DFT results

r2SCAN gives the Sr3WO6(112) surface (P21/c) a VBM depth below vacuum of 5.24 eV.
r2SCAN gives the MgTi(BO3)2(01-12) surface (R-3) a VBM depth below vacuum of 7.88 eV.
r²SCAN+rVV10 predicts that the NaBr2Cl(111) surface (Pnma) has a VBM depth below vacuum of 6.36 eV.
r²SCAN+rVV10 predicts that the AcMgSb2(010) surface (Pbcm) has a VBM depth below vacuum of 3.89 eV.
r²SCAN+rVV10 gives the SiSe2(110) surface (I-42d) a VBM depth below vacuum of 6.44 eV.
r2SCAN gives the YInN2(10-14) surface (R-3m) a VBM depth below vacuum of 3.96 eV.
r2SCAN gives the LaNbO4(010) surface (Cmc21) a VBM depth below vacuum of 6.51 eV.
r²SCAN+rVV10 predicts that the YCoWO6(310) surface (Pna21) (without spin polarization) has a VBM depth below vacuum of 5.86 eV.
r2SCAN gives the (112) surface of LiGaGeO4 (P4122) a VBM depth below vacuum of 6.99 eV.
r2SCAN predicts that the MgPtTeO6(10-10) surface (P321) has a VBM depth below vacuum of 6.80 eV.
r²SCAN+rVV10 predicts that the (210) surface of KBaBi (Pnma) has a VBM depth below vacuum of 3.23 eV.
r2SCAN gives the (102) surface of B2PN (I-42d) a VBM depth below vacuum of 5.81 eV.